{"formula": "tetragonal Pd1 Ta1", "sg": "P4/mmm, no. 123", "xc": "r²SCAN+D3(BJ)-ATM+SOC", "N(E) within ~0.4 eV of EF [states/eV per atom]": 0.670}
{"formula": "rhombohedral Ge2 La3 Si1 Zn3", "sg": "R32, no. 155", "xc": "HSE06", "N(E) within ~0.4 eV of EF [states/eV per atom]": 0.495, "G_VRH [GPa]": 60.79, "modulus of elasticity (Hill average) [GPa]": 144.1, "frequency of the highest optical mode at Γ in the computed cell [1/cm]": 320.8, "ΔE_mix vs. P-6m2 LaZnSi and P-6m2 LaZnGe [meV atom⁻¹]": -0.465, "Poisson's ratio νH in the Hill approximation": 0.185}
{"formula": "tetragonal Ba1 Ca5 Ga2 O2", "sg": "I4/mmm, no. 139", "xc": "PBEsol", "N(E) within ~0.4 eV of EF [states/eV per atom]": 0.465, "G_VRH [GPa]": 33.06, "modulus of elasticity (Hill average) [GPa]": 81.23, "frequency of the highest optical mode at Γ in the computed cell [1/cm]": 341.6, "Poisson's ratio νH in the Hill approximation": 0.229, "polycrystalline longitudinal elastic wave velocity vl [km/s]": 5.016}
{"formula": "orthorhombic Ga3 La1 Pt1", "sg": "Fmm2, no. 42", "xc": "LDA", "N(E) within ~0.4 eV of EF [states/eV per atom]": 0.454}
{"formula": "trigonal Al3 C4 Si2 Ti3", "sg": "P-3m1, no. 164", "xc": "r2SCAN", "N(E) within ~0.4 eV of EF [states/eV per atom]": 0.241}
{"formula": "cubic Bi3 Mn4 Rh4 Sb1", "sg": "P-43m, no. 215", "xc": "HSE03", "N(E) within ~0.4 eV of EF [states/eV per atom]": 0.552, "spin polarization P close to the Fermi level [%]": -5.17, "largest local magnetic moment (spin contribution) [μ_B]": 4.459, "ΔE_mix vs. F-43m MnRhSb and F-43m MnRhBi [meV atom⁻¹]": 1.137}
{"formula": "CoIn4", "sg": "I4/mmm", "xc": "LDA", "N(E) within ~0.4 eV of EF [states/eV per atom]": 0.769, "frequency of the highest optical mode at Γ in the computed cell [1/cm]": 216.8}
{"formula": "orthorhombic Al2 Ir1 Ti1", "sg": "Cmmm, no. 65", "xc": "HSE06", "N(E) within ~0.4 eV of EF [states/eV per atom]": 0.441, "frequency of the highest optical mode at Γ in the computed cell [1/cm]": 393.8}
{"formula": "LiCrBr4", "sg": "I-4", "xc": "AM05+SOC", "N(E) within ~0.4 eV of EF [states/eV per atom]": 0.489, "largest local magnetic moment (spin contribution) [μ_B]": 2.868, "largest absolute orbital contribution to an atom's magnetic moment [μ_B]": 0.143}
{"formula": "monoclinic Hf1 Se4 Ta1", "sg": "C2/m, no. 12", "xc": "MS0", "N(E) within ~0.4 eV of EF [states/eV per atom]": 0.338}
{"formula": "orthorhombic Ag5 Cu1 La4 Pt2", "sg": "Fmm2, no. 42", "xc": "r2SCAN", "N(E) within ~0.4 eV of EF [states/eV per atom]": 0.646, "frequency of the highest optical mode at Γ in the computed cell [1/cm]": 180.7}
{"formula": "monoclinic Bi1 Eu2 Na3 S6", "sg": "C2/m, no. 12", "xc": "r²SCAN+SOC", "N(E) within ~0.4 eV of EF [states/eV per atom]": 0.529, "largest local magnetic moment (spin contribution) [μ_B]": 6.096, "largest absolute orbital contribution to an atom's magnetic moment [μ_B]": 0.416}
{"formula": "monoclinic Hf2 N6 Ti3 Zr1", "sg": "C2/m, no. 12", "xc": "HISS", "remark": "doubtful: the cells may differ in a second way, such as a distortion that only some of them made, so their differences needn't come from the stated change", "N(E) within ~0.4 eV of EF [states/eV per atom]": 0.278, "ΔE_mix vs. R-3m HfTiN2 and R-3m ZrTiN2 [meV atom⁻¹]": -1.404}
{"formula": "orthorhombic Mo1 Te4 Zr1", "sg": "Pmmn, no. 59", "xc": "rVV10", "N(E) within ~0.4 eV of EF [states/eV per atom]": 0.757}
{"formula": "trigonal C3 Hf1 Ti2", "sg": "P-3m1, no. 164", "xc": "r2SCAN", "N(E) within ~0.4 eV of EF [states/eV per atom]": 0.126}
{"formula": "monoclinic As1 Ir2 Sb1 Te2", "sg": "Pm, no. 6", "xc": "r2SCAN", "N(E) within ~0.4 eV of EF [states/eV per atom]": 0.062, "frequency of the highest optical mode at Γ in the computed cell [1/cm]": 249.0, "ΔE_mix vs. Pmn21 IrAsTe and Pmn21 IrSbTe [meV atom⁻¹]": 23.79}
{"formula": "orthorhombic Cr1 Fe6 Mo2 Si3", "sg": "Immm, no. 71", "xc": "optPBE-vdW", "N(E) within ~0.4 eV of EF [states/eV per atom]": 0.896, "spin polarization P close to the Fermi level [%]": 70.17, "largest local magnetic moment (spin contribution) [μ_B]": 1.594}
{"formula": "tetragonal Nb1 Ni1", "sg": "P4/nmm, no. 129", "xc": "MS-PBEl", "N(E) within ~0.4 eV of EF [states/eV per atom]": 0.687}
{"formula": "InSb-IV", "sg": "Cmcm", "case": "+2.4% uniaxial strain along [100]", "xc": "r2SCAN", "N(E) within ~0.4 eV of EF [states/eV per atom]": 0.394, "strain energy [meV atom⁻¹]": 4.690, "tension-positive uniaxial stress [GPa]": 2.038}
{"formula": "orthorhombic Ge1 Mo2 O8 Sn1", "sg": "Imm2, no. 44", "xc": "TASK", "remark": "not the ground state", "N(E) within ~0.4 eV of EF [states/eV per atom]": 0.154, "spin polarization P close to the Fermi level [%]": 100, "largest local magnetic moment (spin contribution) [μ_B]": 1.964}
{"formula": "CrRh2Sn", "sg": "I4/mmm", "xc": "HSE03", "N(E) within ~0.4 eV of EF [states/eV per atom]": 0.365, "largest local magnetic moment (spin contribution) [μ_B]": 3.506}
{"formula": "tetragonal Ca3 P6 W2", "sg": "I4/mmm, no. 139", "xc": "MS0", "N(E) within ~0.4 eV of EF [states/eV per atom]": 0.490}
{"formula": "tetragonal Au1 Ge4 Ni4 Pd1 Rh2", "sg": "I4mm, no. 107", "case": "+1.6% equibiaxial strain in (001), other strain components zero", "xc": "rev-vdW-DF2", "N(E) within ~0.4 eV of EF [states/eV per atom]": 0.352}
{"formula": "monoclinic Pb1 Rh5", "sg": "P2/m, no. 10", "xc": "PBEsol", "remark": "doubtful: it relaxed to a cell whose proportions differ from the given one's by over 8%", "N(E) within ~0.4 eV of EF [states/eV per atom]": 1.283, "frequency of the highest optical mode at Γ in the computed cell [1/cm]": 225.3}
{"formula": "Zr3NiO", "sg": "Cmcm", "xc": "r2SCAN", "N(E) within ~0.4 eV of EF [states/eV per atom]": 0.664}
{"formula": "TaVMn4Ga2", "sg": "I4/mmm", "xc": "MS0", "remark": "doubtful", "N(E) within ~0.4 eV of EF [states/eV per atom]": 0.391, "spin polarization P close to the Fermi level [%]": -81.83, "largest local magnetic moment (spin contribution) [μ_B]": 1.399}
{"formula": "cubic TaN (tantalum(III) nitride)", "sg": "Pm-3m, no. 221", "xc": "HSE06", "N(E) within ~0.4 eV of EF [states/eV per atom]": 0.530}
{"formula": "monoclinic Hf1 Ir6 Sc4 Ti1", "sg": "C2/m, no. 12", "case": "biaxially strained by -0.5% in the (100) plane", "xc": "HSEsol", "N(E) within ~0.4 eV of EF [states/eV per atom]": 0.269, "strain energy [meV atom⁻¹]": 0.980, "average in-plane stress (σxx + σyy)/2 (tensile > 0) [GPa]": -1.988}
{"formula": "trigonal As4 Se7 Sn1", "sg": "P-3m1, no. 164", "case": "at the lattice parameters of SnSb4Se7", "xc": "r2SCAN", "N(E) within ~0.4 eV of EF [states/eV per atom]": 0.263}
{"formula": "tetragonal Nb1 Sc1 Sn1", "sg": "P4/nmm, no. 129", "xc": "r²SCAN+rVV10", "N(E) within ~0.4 eV of EF [states/eV per atom]": 0.761}
{"formula": "orthorhombic Cu2 Ge1 S2 Te2 Zn1", "sg": "Fmm2, no. 42", "xc": "LDA", "N(E) within ~0.4 eV of EF [states/eV per atom]": 0.169}
{"formula": "rhombohedral Ni3 Pt1", "sg": "R-3m, no. 166", "xc": "LDA (VWN)", "N(E) within ~0.4 eV of EF [states/eV per atom]": 1.620, "spin polarization P close to the Fermi level [%]": -45.20, "largest local magnetic moment (spin contribution) [μ_B]": 0.636}